DFT results

When olivine-type Mn2SiS4 (at 300 kelvin) is calculated with DFT (r2SCAN), the phonon thermal conductivity is 2.5 W/(m K), the lattice thermal conductivity κ_pure of isotopically pure material is 2.5 W/(m K), the lattice thermal conductivity κ_L for 100 nm grains is 1.7 W/(m K), the lattice thermal diffusivity is 1.3 mm²/s, the C_V/V is 1.85 MJ/(m³ K) and the C_v-weighted anharmonic phonon linewidth as % of frequency is 2.8. When BaH2 (Pnma) (at 300 K) is calculated with DFT (r2SCAN), the phonon thermal conductivity is 5.5 W/(m K), the lattice thermal conductivity κ_pure of isotopically pure material is 5.5 W/(m K), the lattice thermal conductivity κ_L for 100 nm grains is 3.9 W/(m K), the lattice thermal diffusivity is 4.0 mm²/s, the C_V/V is 1.37 MJ/(m³ K) and the C_v-weighted anharmonic phonon linewidth as % of frequency is 4.7. We ran r2SCAN+U on Sr3Mn2O7 (I4/mmm) (at 600 K) and found that its lattice contribution to the thermal conductivity parallel to a is 5.0 W/(m K), its lattice thermal conductivity along [010] is 5.0 W/(m K) and its κ_ph ∥ c is 2.6 W/(m K). When Ba3As2P (P-62m) (at 300 kelvin) is calculated with r2SCAN+rVV10, the lattice contribution to the thermal conductivity parallel to a is 2.6 W/(m K), the lattice thermal conductivity along [010] is 2.6 W/(m K) and the κ_ph ∥ c is 2.6 W/(m K).